Cu [Fm-3m], pair of substitutional Co and Ti atoms on the Cu sublattice, 108-site supercell, 4.39 Å apart, on lattice sites 4.37 Å apart, sharing 2 host neighbours by PBEsol on rescaled r2SCAN geometries (remark: the same calculation in r2SCAN missed its lab check on indium's pairs in Cu and Ag) → E_bind (> 0 attractive, < 0 repulsive) 0.057 eV
Ta2AlC [P6_3/mmc], one F atom captured by the C monovacancy, F next to 3 Ta and 3 Al, including the vacancy's formation, F taken from HF with release of H2, removed C referred to the pure element by r2SCAN+rVV10 on rescaled r2SCAN geometries (remark: not checked against measurements; a site further from the vacancy may bind it more) → dissolution energy neglecting zero-point vibrations 3.44 eV, solution energy including r2SCAN zero-point energy 3.39 eV
ordered GeSe0.25S0.75 [P-1], substitutional Si on the Ge site (Si_Ge), an ordered alloy, on the 2i site with 3 S neighbours at a mean 2.44 Å by r2SCAN+rVV10 → minimum Si–S interatomic distance in charge state +2 2.04 Å, off-center distance of the Si dopant, charge state +2 1.08 Å
reaction Ru(CH3)Cp(CO)2* → Ru(CH2)Cp(CO)2* + H* on Ru(0001) precovered with 1.9 (Cp) per nm², 1.59 nm² cell by harmonic transition-state theory on RPBE//rev-vdW-DF2 (remark: may be too fast, as any rise to the separated fragments isn't counted) → log10 of the reactive uptake coefficient at 300 °C, excluding site blocking by the layer -12.2
substitutional fluorine impurity (F_O) in amorphous In-Ga-Zn-O of composition In:Ga:Zn = 5:1:6, at an O site originally bonded to Zn at 1.97 Å, In at 2.05 Å, In at 2.12 Å, Zn at 2.33 Å by DD-PBE0 (remark: a learned potential made the glass; not checked against measurements; one site in one model; includes a lasting rearrangement of the glass) → Fermi level, counted upwards from the conduction band minimum, at which the ion takes two electrons and parts into a neutral O vacancy and a distant ion (charge +1) 0.07 eV
amorphous InGaZnO4 (cooled at 3 K/ps), O atom (bonded to 1 In, 1 Ga and 1 Zn; to 1 In, 2 Ga and 1 Zn without the defect; 2.69 Å from the defect) at an O vacancy holding one H (charge -1; as H on metal; the missing O was bonded to 3 Ga; nearest metals Ga at 1.7 Å, Ga at 2.0 Å, Ga at 2.2 Å, Ga at 3.0 Å and Zn at 3.3 Å) by r2SCAN (remark: not checked against measurements; a learned potential made the glass; metals trap two of the electrons, and in HSE06 such forms are almost never as stable as charge +1; without the cell's charged background, about 0.2 eV higher per unit of positive charge; with the core hole its sign may differ) → initial-state chemical shift of the O 1s binding energy from its mean in the defect-free film -0.41 eV, O 1s binding energy shift in the initial-state approximation, relative to the same atom without the defect -0.34 eV
Ca- and W-codoped o-HfO2 (Pca2₁), Ca at 3.12% and W at 3.12% of the cation sublattice, stress-free, one quasi-random Hf30CaWO64 cell, uniform polarization reversal through the tetragonal structure by r2SCAN (remark: not checked against measurements) → energy of the polarization-reversed state with respect to the starting state, for a fixed dopant arrangement -3.6 meV per formula unit, half of the polarisation reversal 2P_s along the c-axis 51.1 μC cm⁻²
amorphous In-Ga-Zn oxide (In:Ga:Zn = 2:2:1), Ga atom (bonded to 4 O; 2.77 Å from the defect) at interstitial H (charge -1; as a hydroxyl; nearest metals In at 2.6 Å, Ga at 2.7 Å, In at 2.8 Å, Ga at 2.8 Å and In at 2.8 Å) by LAK on r2SCAN geometries (remark: such values missed their lab check; a learned potential made the glass; metals trap two of the electrons, and in HSE06 such forms are almost never as stable as charge +1; includes a lasting rearrangement of the glass) → C_Q(⁷¹Ga) 13.7 MHz
NH3 on the Ir(111) surface at a hexafluoroacetylacetonate precoverage of 1.9 nm⁻², 1.61 nm² cell, hfac: hexafluoroacetylacetonate by RPBE//rev-vdW-DF2 (remark: the same calculation in rev-vdW-DF2 missed its lab check on clean surfaces; the clean surface's cell may differ in width) → coverage-induced change in adsorption energy from the clean surface (positive if weaker) -0.02 eV
α-In2Se3-type Al2Te3 bilayer with AbBcA BaCcB stacking and the fourfold-coordinated cations of both layers away from the interface, sites lettered from the bottom, anions in capitals by r2SCAN+rVV10 (remark: not checked against measurements) → vertical distance between the nearest atomic planes of adjacent layers 3.521 Å, out-of-plane potential difference (top minus bottom, in vacuum) 41.7 mV, rigid-layer shear (C) mode frequency 11.4 cm⁻¹, LB mode frequency (rigid-layer approximation) 20.3 cm⁻¹, avg. ESP at upper-layer atoms minus avg. ESP at lower-layer atoms 37.4 mV, transferred electron density Δn (bottom layer → top layer) -0.76 ×10¹² cm⁻²
theta-Al2O3, substitutional Hf on the Al site complexed with substitutional Si on the Al site (Hf_Al–Si_Al), in its lowest form at each charge by HSE06 (remark: not checked against measurements) → formation energy relative to the unstrained crystal at -1.5% hydrostatic volume strain, charge -2, Fermi energy at the valence band edge 293 meV, formation energy relative to the unstrained crystal at +1.5% hydrostatic volume strain, charge -2, Fermi energy at the valence band edge -295 meV, formation enthalpy change of the defect in charge state -2 with -2% equibiaxial strain in the (001) plane, Fermi energy at the valence-band edge 311 meV, formation enthalpy change of the defect in charge state -2 with +2% equibiaxial strain in the (001) plane, Fermi energy at the valence-band edge -289 meV, strain-induced shift in formation energy for charge state q = -2 with E_F at the valence band maximum, uniaxial stress along [100], ε = -1% -2 meV, strain-induced shift in formation energy for charge state q = -2 with E_F at the valence band maximum, uniaxial stress along [100], ε = +1% 6 meV
Si(111) slab with every first-layer Si singly terminated by Cl, F atom (in CF2; bonded to C; one of 2 alike) of reacted CF2 (turned into CClF2 (with Cl from the slab, on Si)), coverage 0.87 per nm² by r2SCAN on r2SCAN+rVV10 geometries (remark: other products may be lower) → initial-state Bader charge of F (no core hole) -0.67 e, final-state partial charge on F from Bader analysis, including the charge of the core hole 0.03 e, number of electrons gained by the adsorbate on core-hole formation from Bader analysis, which overestimates the charge transfer 0.41
O vacancy complexed with added hydrogen near the interface of a Si4O5N2 film with its Si(001) substrate, 4.7 Å into the amorphous Si4O5N2 from interface 1 by r2SCAN (remark: one site in one model; not checked against measurements) → binding energy of H referenced to interstitial H (4.3 Å into the amorphous Si4O5N2), Fermi energy at mid-gap of Si, positive = bound 2.07 eV, H passivation (binding) energy vs. interstitial H at 4.3 Å depth in amorphous Si4O5N2, E_C − E_F = 0 in Si, positive if bound 1.69 eV
MoCl5 adsorption on the pristine TiN(111) slab with Ti termination, coverage 1.08 per nm², intact by rev-vdW-DF2 (remark: at best metastable, as a reacted form is lower in r2SCAN+rVV10) → shortest Mo-Ti bond length between adsorbate and surface 2.54 Å
rutile GeO2, clean (110) surface, ordered monolayer of the sulfonic acid C8H18O3S (R-SO3H → RSO3* + H*, R = octyl, H* on a surface anion), 2.8 molecules per nm², 1 per cell by BEEF-vdW on rev-vdW-DF2 geometries (remark: this kind of calculation missed its lab check; sensitive to the slab's thickness; such changes were mostly too negative) → work function shift ΔΦ on coating (vacuum-level step, excluding band bending) -1.82 eV
the reaction AlH(Me-amd)* → Al(Me-amd)* + H* on Ni(111), Me-amd: N,N'-dimethylacetamidinate by rev-vdW-DF2 (remark: this method missed its lab check; no saddle, as the path falls straight to the products) → proposed-path barrier height above the adsorbed initial state 0.19 eV
a Si vacancy near the interface of HfSiO4 on Si(001), 3.1 Å into the Si from interface 1, the upper (001) face of Si against HfSiO4 by HSE06 (remark: one site in one model; one charge is only metastable; includes a wider rearrangement of the stack; the defect moves or rebonds away from this site; this method missed its lab check) → (0/-1) charge transition level above the Si VBM 1.36 eV
P42/nmc-phase HfO2(100) slab between two Ta-terminated TaN(111) contacts held at the same potential, 8 cation planes thick, clamped to the polar phase's lattice, pseudocubic indices, fourfold axis in the plane along the polar phase's long axis, rock-salt TaN strained to fit the film, abrupt single-domain model by spin-polarized r2SCAN+rVV10 on geometries relaxed without spin (remark: not checked against measurements; an electrode reconstructed; an electrode reconstructed in the reference capacitor) → ΔE vs. the same capacitor with a polar film 116 meV per formula unit
monoclinic Ga2O3, substitutional Mg on the Ga site complexed with substitutional S on the O site (Mg_Ga–S_O), charge 0, spin 1/2, on the O site with 3 Ga at a mean 1.91 Å and the Ga site with 6 O at a mean 2.00 Å, about C1 symmetry, nucleus: Ga with 3 O at 1.81 to 1.83 Å and 1 S at 2.21 Å, 2.21 Å from the atom with the most spin by DD-PBE0 on HSE06 geometries (remark: this charge is never the stable one; the isotropic part lacks core polarization) → ⁶⁹Ga isotropic hyperfine coupling -48.7 MHz, dipolar hyperfine coupling T(⁶⁹Ga) (A∥ = A_iso + 2T) -1.77 MHz
amorphous In-Zn-O with In:Zn = 1:1, O atom (bonded to 1 In and 3 Zn; 2.67 Å from the defect) at an O vacancy holding two H (charge 0; as two H on metals; the missing O was bonded to 3 In; nearest metals In at 1.9 Å, In at 2.3 Å, In at 2.4 Å, Zn at 3.2 Å and Zn at 3.3 Å) by LAK on r2SCAN geometries (remark: such values missed their lab check; a learned potential made the glass; includes a lasting rearrangement of the glass) → oxygen-17 quadrupolar coupling C_Q 1.08 MHz
monoclinic ZrO2 [P2_1/c], substitutional Pt on the Zr site (Pt_Zr), net spin 1 μB at charge -3 and 0 μB at charge -4, in a metastable form at charge -4 by r2SCAN + one-dimensional multiphonon theory with HSE06 coupling (remark: one charge is never the lowest (negative U); it has rearranged away from the named sites; the repulsion is overstated; such values missed their lab check badly, and real capture can be far faster) → direct MPE electron capture cross section at room temperature (initial charge -3) 1.5e-23 cm²
Rh(111) (clean), band of the symmetric B-F stretch of F bonded to B (one mode per cell) at the reacting site before the step F* + BF2* → BF3 (earlier: BF3 dissociates at its bond to F), 1.0 nm² cell by PBEsol → average bond length for the stretching mode 1.357 Å
antimony-doped Si3Ge (P-4m2) containing 1.9×10²⁰ cm⁻³ of substitutional Sb_Si (0.521% of that sublattice), ordered alloy, periodic array of neutral dopants, site beside 2 Si and 2 Ge, at the undoped r2SCAN lattice, site symmetry mm2, no spin-orbit coupling by TASK on r2SCAN geometries (remark: not checked against measurements; another form is close in energy, and other methods may prefer it) → doped-to-undoped band velocity ratio at the Fermi surface, corrected for supercell band folding 1, Fermi-surface spectral weight of the unfolded band 99 %, Sb contribution to the band at the Fermi level 1.5 %, replaced-atom character of the undoped band at the Fermi surface 0.4 %
HfZrO4 [P21], Pt on Zr's site, an ordered alloy by HSE06 (remark: spin-orbit coupling matters here, and is left out; less sure for a partly filled d or f shell; the carriers may be the host's own; a charge may not be stable; the host's gap may be too narrow) → (+/3+) defect level above the top of the valence band 0.78 eV, (+/3+) defect level below the bottom of the conduction band 4.95 eV